{"compound": "unsupported 8-cation-layer ZrO2 (101) slab cleaved from the monoclinic P21/c phase", "system": "2 H2O adsorbed on each surface per 42 Å² cell", "method": "r2SCAN+rVV10", "remark": "not checked against measurements; sensitive to the arrangement of H", "absolute value of the vacuum-level discontinuity across the film [eV]": 0.00, "shift in bulk-based ionization potential from the bare-slab value (averaged over both surfaces) [eV]": 0.92}
{"compound": "unsupported monoclinic θ-Al2O3(-201) film (C2/m, 6 cation layers)", "system": "indices based on a 11.8 × 2.9 × 5.6 Å unit cell, 2×1 supercell, coverage of 4 H2O per 41 Å² on each side", "method": "PBEsol on r2SCAN+rVV10 geometries", "remark": "not checked against measurements; some molecules are loosely bound and turn easily; sensitive to the arrangement of H", "absolute value of the vacuum-level discontinuity across the film [eV]": 0.00}